Task: estimate the PET-MAD-S 1.6+D3(BJ) (machine-learned potential) result for rocksalt calcium selenide (space group Fm-3m).
Answer: atomic volume 25.7 Å³/atom

Task: estimate the GFN1-xTB (tight binding) result for GaIn3N4 (space group Pm) (+2% biaxial strain in the (001) plane).
Answer: atomic volume 16.5 Å³/atom

Task: estimate the LDA result for copper antimony ditelluride (CuSbTe2) (space group R3m) (at 4 GPa).
Answer: electronic density of states near the Fermi level (within about 0.2 eV) 0.524 states/eV per atom and average band velocity magnitude at EF 6.989 10⁵ m/s

Q: What does LDA give for Sc2Ge2S5 (space group P-3m1)?
A: The formation enthalpy is -1.30 eV atom⁻¹.

Task: estimate the HSE06 result for In3Ga3As5Sb (space group Pm) (+2.25% shear strain between [001] and [010]) (remark: doubtful: the gap is so narrow that the bands may be crossed or inverted).
Answer: calculated direct gap Eg,dir 0.120 eV

Task: estimate the LDA result for ScTiO3 (space group Pm-3m) (at 4 GPa).
Answer: atomic volume 10.5 Å³/atom

Q: What does PBEsol give for CoNi4Cu5 (space group P-6m2)?
A: The formation enthalpy is 0.05 eV atom⁻¹.

Q: What does PW91 give for Hf2ZrO6 (space group P-3m1) (remark: doubtful: it includes the strain energy of another functional's geometry)?
A: The formation enthalpy is -3.55 eV atom⁻¹.

Q: What does HSE06 give for an ultrathin sheet of CrNiBr6?
A: The calculated band gap is 0.00 eV.

Task: estimate the rev-vdW-DF2 result for SnO (space group Pmn21).
Answer: calculated direct gap Eg,dir 2.071 eV
In the lab, SnO (P4/nmm) shows a smallest direct gap of 2.27 eV.

Task: estimate the PBE+D3(BJ) result for W4S5Se3 (space group Pm) (+0.5% biaxial strain in the (001) plane).
Answer: calculated band gap 0.83 eV

Task: estimate the r²SCAN+rVV10 result for Ba3HfTi2O9 (space group P4mm) (-3% uniaxial strain along [001]).
Answer: conduction-band effective mass 0.70 m_0